| Crystal | Space group | Case | Functional | Remark | Result |
|---|---|---|---|---|---|
| FeIr$_3$Ga$_2$ | P4/mmm | - | DFT (PBEsol) | - | lowest optical phonon at the zone centre (negative if imaginary) 63.62 cm⁻¹ |
| ordered Ba$_{0.5}$Sr$_{0.5}$Pt$_4$B | P6/mmm | neutral native Ba interstitial (Ba$_\text{i}$), 36-site supercell | hybrid DFT (HSE06) | doubtful: a label or description may not fit the structure that was computed | density of states within about 0.4 eV of the Fermi level 0.276 states/eV per atom |
| TaCo$_2$Cu | Fm$\bar{3}$m | Ta-site Nb (Nb$_\text{Ta}$), substituted fraction x = 1/8 | DFT (r2SCAN) | - | density of states within about 0.4 eV of the Fermi level 0.444 states/eV per atom |
| Mo | Im-3m | Zr substituting for Mo, 1 in 32 | PET-MAD-S 1.6 (machine-learned potential) | - | substitution energy -0.2 eV |
| zinc-blende lithium bromide | - | Br-site Te (Te$_\text{Br}$), substituted fraction x = 1/27 | DFT (r2SCAN) | - | lattice constant a 5.871 Å; mean distance from the doped site to its 4 nearest neighbours 2.762 Å; change in volume per atom 1.234 % |
| BaZn$_2$AlGe | I4mm | neutral Ge-site vacancy (V$_\text{Ge}$), 25-site supercell | hybrid DFT (HSE06) | - | density of states within about 0.4 eV of the Fermi level 0.281 states/eV per atom |
| Ca$_3$N | P6$_3$/mcm | neutral H interstitial (H$_\text{i}$), 24-site supercell | r2SCAN+D3(BJ)-ATM | - | density of states within about 0.4 eV of the Fermi level 0.446 states/eV per atom |
| Ni$_4$PdSn | P$\bar{1}$ | - | DFT (r2SCAN) | - | density of states within about 0.4 eV of the Fermi level 1.350 states/eV per atom |
| Al8AsSb7 | P3m1 | P substituting for Sb (site 2 of 7), 1 in 21 | vdW-DF-cx | - | calculated widest gap near the Fermi level 0.461 eV; calculated gap between filled and empty levels 0.461 eV |
| Ag$_2$HgGeSe$_4$ | I$\bar{4}$2m | (100) slab, 8.8 Å thin film | r2SCAN+D3(BJ) | - | ionization energy 5.8 eV |
| ordered Cd$_{0.8}$Hg$_{0.2}$S$_{0.4}$Se$_{0.6}$ | R3m | (11$\bar{2}$0) slab, 6.4 Å thin film | DFT (PBEsol) | - | surface energy 0.4 J/m² |
| ordered Sr$_{0.5}$Ca$_{0.5}$Se$_{0.5}$S$_{1.5}$ | Aem2 | - | hybrid DFT (HSE06) | - | formation energy -1.5 eV per atom |